Computed values

Crystal & Case & Method & Remark & Result \\
\hline
F⁻-assisted aqueous reaction SiF$_{3}$-N(SiH$_{3}$)$_{2}$ + H2O (Si–N cleavage, silicon nitride cluster model) & 3 additional explicit water molecules, 1 M etchant, associative mechanism & ωB97M-V/SMD//B3LYP-D4 & this method missed its lab check; another of the molecules may react from a side branch more easily; ωB97M-V's Si-N barriers are far below those from measured etch rates & Gibbs energy barrier at 25 °C (largest rise from the reactants or any minimum reached first) 63.8 kJ/mol; log10 of the Eyring rate per bond in s⁻¹ (25 °C, 1 mol/L of etchant) 1.6; log10 of the second-order Eyring rate constant per bond in L mol⁻¹ s⁻¹ (25 °C, dilute limit) 7.8 \\
Si-N cleavage reaction in the SiN_x wet etch by aqueous H$_{3}$PO$_{4}$ (model cluster Si(NH$_{2}$)$_{2}$(OH)-NHSiH$_{3}$) & no extra explicit H2O, [etchant] = 1 M, associative mechanism & PBE0-D3(BJ)/SMD//B3LYP-D4 & this method missed its lab check; probably overstates the barrier, as another protonated group would leave first; ωB97M-V's Si-N barriers are far below those from measured etch rates & Gibbs energy barrier at 25 °C (largest rise from the reactants or any minimum reached first) 45.1 kJ/mol; log10 of the Eyring rate per bond in s⁻¹ (25 °C, 1 mol/L of etchant) 4.9 \\
hydrolysis of the Si–Ge bond in the SiGe cluster model Si(OH)$_{2}$F-GeH$_{3}$ by H2O in aqueous solution & extra explicit H2O: 3, medium: pure water, mechanism: associative & PBE0-D3(BJ)/SMD//B3LYP-D4 & this method missed its lab check; ωB97M-V's barriers for Ge and SiGe are far above those from measured etch rates & Gibbs energy barrier at 25 °C (largest rise from the reactants or any minimum reached first) 68.4 kJ/mol; log10 of the Eyring rate per bond in s⁻¹ (25 °C, in pure water) 0.8 \\
aqueous cleavage of the Si-H bond of SiH2(CH3)-H (a cluster model of hydrogen-rich SiC or SiCO) by water & direct reaction in pure water with 3 more waters included explicitly, no intermediate adduct & ωB97M-V/C-PCM//B3LYP-D4 & this method missed its lab check & Gibbs energy barrier at 25 °C (largest rise from the reactants or any minimum reached first) 145.4 kJ/mol; log10 of the Eyring rate per bond in s⁻¹ (25 °C, in pure water) -12.7 \\
aqueous cleavage of the Si-O bond of Si(OH)3-OH by OH⁻ with N(CH3)4⁺ & explicit solvation by 3 extra waters, 1 molar etchant in preassociated form, associative channel & ωB97M-V/SMD//B3LYP-D4 & this method missed its lab check & Gibbs energy barrier at 25 °C (largest rise from the reactants or any minimum reached first) 49.7 kJ/mol; log10 of the Eyring rate per bond in s⁻¹ (25 °C, 1 mol/L of preassociated etchant) 4.1 \\